Calculations on the reaction Ru(EtCp)(NC4H4) → Ru(EtCp)* + NC4H4* (Ru(EtCp)(NC4H4) = (ethylcyclopentadienyl)(pyrrolyl)ruthenium) on clean c-TaN(100), distorted (1.54 nm² cell) with r2SCAN+rVV10 (remark: a structure isn't fully relaxed; the ideal slab's distortion is peculiar to this cell) yield a dTS(Ru–N) of the bond cleaved in the reaction of 2.72 Å, a Ru-C interatomic distance at the TS geometry (min. of 4 bonds broken in the reaction) of 3.50 Å, a longest ruthenium–carbon distance in the transition state among the 4 such bonds broken in the reaction of 4.74 Å, a lower bound on the saddle-point imaginary frequency of 77 cm^-1 and a ΔZPE‡ relative to the separated reactants of -0.01 eV.